Computed values

TiNb2S4 (C2/m) was studied in r2SCAN meta-GGA, where its mean atomic volume equals 18 Å³/atom. CaMnIn5 (P4/mmm) was studied in r2SCAN meta-GGA, where its shortest Mn–In bond length equals 2.83 Å, its In–In nearest-neighbor distance equals 3.09 Å and its shortest Ca–In bond length equals 3.27 Å. Within r2SCAN meta-GGA, Ba3Sn5 (Cmcm) is found to have a modulus of rigidity of 19.7 GPa, an elastic modulus (E) of 49.1 GPa, a ν of 0.25, a D_calc of 5.86 g/cm3, an inverse volume compressibility of 32.2 GPa and a universal anisotropy index (5G_V/G_R + K_V/K_R − 6) of 0.10. SrPt2InSb (P21/m) was studied in r2SCAN meta-GGA, where its bare conduction-electron plasma energy E_p equals 4.51 eV, its unscreened plasma energy (minimum over polarisation directions) equals 3.99 eV, its first (lowest) plasmon energy equals 12.49 eV, its LSPR quality factor −ε′/ε″ (λ = 633 nm) equals 0.43, its absorptance averaged over the solar spectrum in the opaque limit equals 39 % and its T_lum (film thickness 10 nm) equals 36 %. HgZnS2 (I-42d) was studied in r2SCAN meta-GGA, where its shortest Zn–S bond length equals 2.34 Å and its shortest Hg–S bond length equals 2.56 Å. tetragonal Na3SbS4 was studied in r2SCAN meta-GGA, where its antimony 5s occupation number per atom equals 1.3, its normalized first moment of the occupied Sb 5s projected density of states about the VBM equals -10.41 eV, its antimony 5p occupation number per atom equals 2.5, its sulfur 3p occupation number per atom equals 4.9 and its normalized first moment of the occupied S 3p projected density of states about the VBM equals -1.62 eV. Within r2SCAN meta-GGA, La2CrPdAs2O2 (P-4m2) is found to have an average Bader volume of La of 19.7 Å^3, an average Bader volume of Cr of 12.7 Å^3, an average Bader volume of Pd of 19.9 Å^3, an average Bader volume of As of 25.5 Å^3 and an average Bader volume of O of 13.4 Å^3. Within r²SCAN+U, LaCoIrO6 (P312) is found to have a hole effective mass in the ab plane of 14 m0 and an effective hole mass along the crystallographic c axis of 7.7 m0. Within r2SCAN meta-GGA, FeRuAlSi (F-43m) is found to have an E_form of -0.5 eV atom⁻¹. Na3Nd2ErS6 (C2/m) was studied in r2SCAN meta-GGA (remark: 4f levels left out), where its energy above the convex hull equals 6 meV per atom and its D_calc equals 4.19 g/cm3. BaTeSe4 (C2/c) was studied in r²SCAN+rVV10, where its EFG tensor eigenvalue V_zz for Ba equals -8.15 ×10²¹ V/m², its Ba quadrupolar asymmetry parameter η_Q equals 0.82, its Ba quadrupolar coupling constant C_Q (absolute value) equals 46.5 MHz, its frequency of the uppermost Ba NQR line equals 25.7 MHz, its EFG tensor eigenvalue V_zz for Te equals -109 ×10²¹ V/m² and its Te quadrupolar asymmetry parameter η_Q equals 0.02. Hf3Rh2Cu (P4/mmm) was studied in r2SCAN meta-GGA, where its EFG tensor eigenvalue V_zz for Rh equals -2.48 ×10²¹ V/m², its Rh quadrupolar asymmetry parameter η_Q equals 0.00, its EFG tensor eigenvalue V_zz for Cu equals 1.77 ×10²¹ V/m², its Cu quadrupolar asymmetry parameter η_Q equals 0.00, its Cu quadrupolar coupling constant C_Q (absolute value) equals 9.41 MHz and its frequency of the uppermost Cu NQR line equals 4.71 MHz. Within r²SCAN+rVV10, La6Ir2Se3S (C2/m) is found to have an E_form of -1.8 eV atom⁻¹. Ir4SnBi12 (Im-3) was studied in r²SCAN+rVV10, where its electronic density of states at the Fermi level N(E_F) equals 0.31 per eV per atom. Within r²SCAN+U+rVV10, ZnFe2Cl8 (C2/m) is found to have a conduction-band effective mass at 2° from the c axis of 5.5 m0 and an electron effective mass at 2° from the normal to the bc plane of 43 m0. K2Pu2Cl7 (Cmmm) was studied in r²SCAN+U, where its Pu 6d contribution to N(E_F) in states per eV per Pu atom equals 0.043, its Pu 5f contribution to N(E_F) in states per eV per Pu atom equals 3.87 and its Cl 3p contribution to N(E_F) in states per eV per Cl atom equals 0.026. Within r²SCAN+U+rVV10, Cs3VCl6 (P21/c) is found to have a conduction-band density-of-states effective mass of 11 m0, a N_C (300 K) of 8.9e+20 cm^-3, an energy difference from the first conduction band to the next with the same spin of 0.00 eV, a separation between the spin-up and spin-down conduction band minima of 1.18 eV, a hole mass of 28 m0 and a density of states effective mass of holes of 12 m0. Within r2SCAN meta-GGA, Y8Ni (P-62m) is found to have an E_form of -0.1 eV atom⁻¹. Al2SnTe (I-42d) was studied in r²SCAN+rVV10, where its calculated E_g^dir equals 1.40 eV and its calculated band gap in the presence of spin-orbit coupling equals 1.17 eV. Within r2SCAN meta-GGA, V5Ni4P4 (I4/m) is found to have a CIE L* of 77, a CIELAB a* of 3, a CIE 1976 b* coordinate of 3 and a CIELAB chroma C* of 4. Within r²SCAN+rVV10, KBa4Cl10 (C2/m) is found to have a m_h at 4° to [100] of 15 m0 and an effective hole mass parallel to b of 37 m0. Within HSE06 hybrid DFT, Ra2CoMoO6 (Fm-3m) is found to have a calculated E_g^dir of 3.03 eV and a calculated band gap in the presence of spin-orbit coupling of 3.02 eV. KNaAgCl3 (P21/m) was studied in r²SCAN+rVV10 shifted to the HSE06 gap, where its refractive index n (λ → ∞) equals 1.69, its high-frequency dielectric constant ε_∞ equals 2.86, its optical constant n at 589 nm equals 1.72, its double refraction at long wavelengths equals 0.021, its birefringence value (Δn) at λ = 589 nm equals 0.023 and its Abbe coefficient equals 35. Within r2SCAN meta-GGA, CaPd6Bi2 (P-3m1) is found to have an average net Bader charge per Ca atom of 1.39 e, an average net Bader charge per Pd atom of -0.33 e and an average net Bader charge per Bi atom of 0.30 e. Within r2SCAN meta-GGA, PrNi9In2 (P4/mbm) is found to have a mean atomic volume of 14 Å³/atom. CeBiCl6 (C2/m) was studied in HSE06 hybrid DFT, where its calculated energy band gap equals 4.3 eV. Cu2Ag7 (I4/mmm) was studied in r2SCAN meta-GGA, where its CIE L* equals 94, its CIELAB a* equals 1, its CIE 1976 b* coordinate equals 13 and its CIELAB chroma C* equals 13. C4H5CoN9 (P21/c) was studied in HSE06 hybrid DFT, where its calculated E_g^dir equals 3.11 eV. Within HSE06 hybrid DFT, Rb2CrF8 (C2/m) is found to have a maximum absolute site-projected moment within Cr spheres of 0.84 μB and a maximum absolute site-projected moment within F spheres of 0.48 μB. Cu2Au2Zn7 (C2/m) was studied in r2SCAN meta-GGA, where its bare conduction-electron plasma energy E_p equals 6.85 eV, its unscreened plasma energy (minimum over polarisation directions) equals 6.43 eV, its first (lowest) plasmon energy equals 11.88 eV, its LSPR quality factor −ε′/ε″ (λ = 633 nm) equals 0.47, its absorptance averaged over the solar spectrum in the opaque limit equals 28 % and its T_lum (film thickness 10 nm) equals 17 %. SrScIn2 (P4/mmm) was studied in r2SCAN meta-GGA, where its bare conduction-electron plasma energy E_p equals 4.24 eV, its unscreened plasma energy (minimum over polarisation directions) equals 3.74 eV, its first (lowest) plasmon energy equals 11.42 eV, its LSPR quality factor −ε′/ε″ (λ = 633 nm) equals 0.13, its absorptance averaged over the solar spectrum in the opaque limit equals 43 % and its T_lum (film thickness 10 nm) equals 25 %. C6H7Br2N (P21/c) was studied in r²SCAN+rVV10, where its conduction-band effective mass at 5° from the a axis equals 3.3 m0 and its electron effective mass in a direction tilted 5 degrees from the perpendicular to the ab plane equals 20 m0.